Calculated properties

Within DFT-r2SCAN, a (001)-oriented surface of CaIn2Ir4Sn4 [I-42m] (slab thickness = 14.5 Å) is found to have a density of states within about 0.2 eV of the Fermi energy of 0.426 states/eV per atom.
A (100)-oriented surface of Mo3IrPt2 [P2/m] (slab thickness = 9.7 Å) was studied in DFT (LDA), where its theoretical E_gap equals 0.00 eV.
Within PBEsol+D3(BJ), Cd on the Al site (site 2 of 2) in ordered Ga0.4Al0.6P [C2] (1 of 9 replaced) (remark: doubtful: it includes the strain energy of another functional's geometry) is found to have a ΔE_sub of 2.05 eV.
Within DFT-HSE06, PbGe4O9 [C2] is found to have a theoretical maximum bandgap in the neighbourhood of the Fermi energy of 5.326 eV and a theoretical E_LUMO − E_HOMO of 5.326 eV.
Within DFT-r2SCAN, the neutral La vacancy (next to 2 C, 1 N and 3 O) in La6CN2O3 [C2/m] (36 atoms per supercell) is found to have an average outward displacement of the defect's nearest neighbors of 0.257 angstrom and a maximum host-atom displacement Δr_max of 0.301 angstrom.
Within HISS, the (001) surface of MnCoPt2Ni2 [P2/m] (12.7 Å film) is found to have a vacuum work function of 4.57 eV.
A (100)-oriented surface of BaZnBiSb [I4/mmm] (slab thickness = 6.8 Å) was studied in DFT-PBEsol, where its vacuum work function equals 3.77 eV.
Within DFT-r2SCAN, Lu on the Pt site in half-Heusler TiPtGe [F-43m] (dopant: Lu, 6.25%) is found to have a lattice parameter along the a axis of 5.993 angstrom.
Within DFT-r2SCAN, Au2CuAg3In8 [P1] is found to have a density of states within about 0.4 eV of the Fermi energy of 0.365 states/eV per atom and a ΔH_mix relative to AuAg2In4 (C2/m) and AuCu2In4 (C2/m) of 7.703 meV/atom.
Within DFT-r2SCAN, C on the N site (site 2 of 2) in In4N2PAs [R3m] (1 of 8 replaced) is found to have a density of states within about 0.4 eV of the Fermi energy of 0.109 states/eV per atom.
Within DFT-PBEsol, Pd2NiF8 [C2/m] (remark: not the ground state; doubtful) is found to have a net magnetization of 0.20 μB per atom.
BiSb3 [R-3m] was studied in SCAN, where its formation energy equals 0.02 eV/atom.
Within DFT-r2SCAN, Bi substituting for Mg in MgAl2O4 [Cmcm] (1 in 10) is found to have a lattice parameter along the a axis of 2.811 angstrom, a b-axis lattice constant of 9.264 angstrom, a cell length c of 9.460 angstrom, an average nearest-neighbor distance at the 6-coordinate dopant site of 2.361 angstrom and a change in average atomic volume of 3.277 %.
Co substituting for V in Rb2LiVF6 [Fm-3m] (1 in 4) was studied in DFT-r2SCAN (remark: doubtful: the average over energy may be far from the value at the Fermi level itself, and can even change the other way), where its density of states within about 0.4 eV of the Fermi energy equals 0.421 states/eV per atom and its near-E_F spin polarization equals 49.75 %.
Within DFT-PBEsol, CaAu2GaAl [I-4m2] is found to have a bulk modulus K of 85 GPa.
Pd on the Ni site (site 1 of 2) in CaNi4O8 [R-3m] (1 of 8 replaced) was studied in DFT-PBEsol, where its density of states within about 0.4 eV of the Fermi energy equals 0.499 states/eV per atom, its near-E_F spin polarization equals 35.64 %, its net spin magnetic moment per cell equals 3.743 μB and its largest local spin magnetic moment μ_spin equals 1.384 μB.
The (110) surface of Sc5Ag4Al [P4/mmm] (9.6 Å film) was studied in WC, where its density of states within about 0.2 eV of the Fermi energy equals 1.028 states/eV per atom.
Within DFT-PBEsol, In2Ga3P4As [Imm2] is found to have an average electron effective mass of 0.07 m0.
A (100)-oriented surface of Ba2InO3Cl [P4/nmm] (slab thickness = 8.4 Å) was studied in DFT-PBEsol, where its theoretical E_gap equals 1.64 eV.
Within HSE12s, a (010)-oriented surface of Ba2SiO4 [P21/m] (slab thickness = 5.7 Å) (remark: doubtful: it includes the strain energy of another functional's geometry) is found to have a surface energy γ of 0.53 J m⁻².
Bi on the S site in PtRh2S4 [I41/amd] (1 of 16 replaced) was studied in DFT-HSE06, where its ΔE_sub equals 1.82 eV.
Within DFT-PBEsol, Ga on the Hf site in HfB2 [P-3m1] (1 of 18 replaced) is found to have a lattice parameter along the a axis of 3.116 angstrom, a cell length c of 3.462 angstrom, an average nearest-neighbor distance at the 12-coordinate dopant site of 2.506 angstrom and a change in average atomic volume of -0.270 %.
Within DFT-r2SCAN, O on the N site in inverse perovskite Sc3InN (1 of 8 replaced) is found to have a lattice parameter along the a axis of 4.452 angstrom, an average nearest-neighbor distance at the 6-coordinate dopant site of 2.251 angstrom and a change in average atomic volume of -0.153 %.
PtNiO2 [R-3m] was studied in DFT-PBEsol (remark: not the ground state), where its density of states within about 0.2 eV of the Fermi energy equals 0.490 states/eV per atom, its average band velocity magnitude at E_F equals 3.595 10⁵ m/s, its near-E_F spin polarization equals 64.53 % and its largest local spin magnetic moment μ_spin equals 0.843 μB.